First-principles data

We ran r2SCAN on TlLaS2 (R-3m) and found that its electronic part of the relative permittivity at the r²SCAN level is 6.36.
We ran r2SCAN on Ba2MoO5 (Pna21) and found that its electronic part of the relative permittivity at the r²SCAN level is 4.29.
We ran r2SCAN on HgZn2SbI3 (Pmm2) and found that its electronic part of the relative permittivity at the r²SCAN level is 6.44.
When Ge5As4P25 (P-1) is calculated with r2SCAN, the electronic part of the relative permittivity at the r²SCAN level is 11.28.